DFT results

gaseous ReI5, name: rhenium pentaiodide by binary-encounter-Bethe (BEB) theory on Hartree-Fock orbitals with an ωB97M-V threshold (remark: not checked against measurements; its ionization threshold is unsure; Hartree-Fock's electronic state may differ from DFT's) → total electron-impact ionization cross section Q_ion(10 eV) 0.758 Å², total electron-impact ionization cross section Q_ion(12 eV) 3.46 Å², total electron-impact ionization cross section Q_ion(15 eV) 8.87 Å², total electron-impact ionization cross section Q_ion(20 eV) 16.6 Å², total electron-impact ionization cross section Q_ion(30 eV) 25.0 Å², total electron-impact ionization cross section Q_ion(50 eV) 29.7 Å²
In [I4/mmm, tetragonal], body-centred tetragonal structure, in tension along [100], other stresses relaxed by DFT-r2SCAN (remark: in r2SCAN the structure is unstable, or nearly so, even before it's strained; so low a stress is rough, and there may be a later peak) → Cauchy stress at 1% tensile strain 0.20 GPa, Cauchy stress at 1.75% tensile strain 0.27 GPa, Cauchy stress at 2.1% tensile strain 0.29 GPa, Cauchy stress at 2.5% tensile strain 0.30 GPa